CuAgTl2Te4 (No. 82) by DFT-r2SCAN -> net magnetization 0.00 Bohr magnetons per atom
potassium trichlorostannate (KSnCl3) (No. 62) by r²SCAN+rVV10 -> ΔE_f -1.67 eV atom⁻¹
CrO3H3 (No. 1) by r²SCAN+rVV10 -> largest local moment 2.39 Bohr magnetons, magnetization 0.00 T, magnetic energy difference ΔE = E_other − E_FM (lowest-energy other order) -16 meV per magnetic atom
AuTlSe (No. 63) by vdW-DF-cx -> net magnetization 0.00 Bohr magnetons per atom